Simulation summary

We ran r2SCAN+rVV10 on the etch step (*CH2)Si(CH3)3 + HF(g) → *CH3 + SiF(CH3)3(g) (HF breaking the last Si-C back bond) on α-cristobalite SiO$_{2}$(101) surface with 4.9 single silanols/nm² (supercell cross-section 1.63 nm²) and found that its Si-F distance at the transition state (a bond that the reaction forms) is 2.57 Å, its C-H distance at the transition state (a bond that the reaction forms) is 1.14 Å, its scissile F–H bond length in the transition structure is 1.71 angstrom and its scissile Si–C bond length in the transition structure is 2.41 angstrom.